RuAl in Pm-3m, cubic, strained along the (111) plane normal, no lateral cell relaxation by r²SCAN (remark: run without spin, though a magnetic state lies lower at the highest stress) -> d(Ru–Al) of the most stretched bond at tensile strain ε = 0% 2.582 Å, d(Ru–Al) of the most stretched bond at tensile strain ε = 1.2% 2.613 Å, d(Ru–Al) of the most stretched bond at tensile strain ε = 3% 2.659 Å, d(Ru–Al) of the most stretched bond at tensile strain ε = 6% 2.736 Å, d(Ru–Al) of the most stretched bond at tensile strain ε = 9% 2.814 Å, d(Ru–Al) of the most stretched bond at tensile strain ε = 12% 2.891 Å